First-principles data

monoclinic Ni2CrSe4 (Cm, no. 8) was studied in r2SCAN, where its density ρ equals 6.41 g/cc, its decomposition energy (negative if stable) equals 44 meV atom⁻¹, its atomisation energy per atom equals 3.76 eV per atom and its N(E_F) equals 0.38 per eV per atom.